## GeSi$_{3}$ (P2$_{1}$/m)
r²SCAN results
a: 6.696 Å
lattice constant b: 3.868 Å
lattice parameter c: 12.79 Å
conventional unit cell angle β: 90.01 degrees